formula	theory	S-F bond length to the leaving ligand in the reactant [Å]	total Wiberg-Mayer bond order to the dissociating ligand	relaxed force constant of the cleaved bond, before cleavage [N/m]	net charge on the dissociating ligand in the undissociated reactant from Bader analysis [e]	non-ZPE-corrected dissociation energy to fragments in their unrelaxed geometries [kJ/mol]
gas-phase reaction SF2 → SF + F	PBE0-D3(BJ)	1.592	0.81	493	-0.66	371